Simulation summary

wurtzite AlN (P63mc), Zr on Al's site next to interstitial N | HSE06 | binding energy (positive if they attract) (Fermi level at the valence band's top): -1.20 eV | binding energy (positive if they attract) (Fermi level at mid-gap): 1.72 eV | binding energy (positive if they attract) (Fermi level at the conduction band's bottom): 1.66 eV | binding energy (positive if they attract) (between neutral defects): 3.60 eV